When Al4FeMn3 [P4/mmm] is calculated with LDA, the magnetic moment per atom is 0.7 μ_B/atom.
We ran SCAN on CoPt2Sc3 [P4/mmm] (-0.75% equibiaxial strain in (001)) (remark: doubtful) and found that its magnetic moment per atom is 0.2 μ_B/atom.